When Y3ZnN [Cmcm] is calculated with r2SCAN meta-GGA, the mean Bader charge (Y) is 1.40 e, the mean Bader charge (Zn) is -2.13 e and the mean Bader charge (N) is -2.06 e.